1. H2InCl5 in P1: evGW0@r²SCAN calculated band gap 6.94 eV
2. InGaAlP3 in Cmc21: PET-MAD-S 1.6 (machine-learned potential) elastic Debye temperature 388.6 K